SCAN+rVV10 gives a substitutional selenium impurity at the tantalum site in rhombohedral Ba2BiTaO6 (sublattice concentration 1/4) (remark: doubtful) a net spin moment of the cell of 0.111 μB and a largest spin moment on one atom of 0.030 μB.
HSE06 predicts that the (101) surface plane of anatase (TiO2) (14.0 Å thick film) has a surface energy of 0.58 J/m2. Experimentally, TiO2 (anatase, I41/amd) has a mean surface energy of 0.74 J/m² (anhydrous surface).